First-principles data

| formula | symmetry | system | functional | formation energy E_f [eV] |
|---|---|---|---|---|
| CuZn | #166 | neutral Cu vacancy defect, Cu-rich environment, 32 atoms per supercell | PET-MAD-S 1.6 (machine-learned potential) | 0.92 |